Computed values

Ti10PdPt (C2/m) was studied in r²SCAN, where its bulk elastic modulus equals 134 GPa.

Within GGA-PBEsol, CaCrBr6 (R-3) is found to have a bulk elastic modulus of 26 GPa.

TiSn3SSe7 (P3m1) was studied in PET-MAD-S 1.6+D3(BJ) (machine-learned potential), where its bulk elastic modulus equals 37 GPa.

Within EAM (force field), TaWCo3Ni3 (Amm2) is found to have a bulk elastic modulus of 163 GPa.

Within rigid-ion Morse (force field), MgAl2SnO6 (P-3m1) (remark: doubtful: it relaxed to a cell whose proportions differ from the given one's by over 8%) is found to have a bulk elastic modulus of 149 GPa.

Within PET-MAD-S 1.6 (machine-learned potential), InGaWO6 (P-31c) is found to have a bulk elastic modulus of 177 GPa.

Within WC, Ba2HgSe2F2 (P-4m2) is found to have a bulk elastic modulus of 49 GPa.

Ta7Fe (I4/mmm) was studied in GGA-PBEsol, where its bulk elastic modulus equals 215 GPa.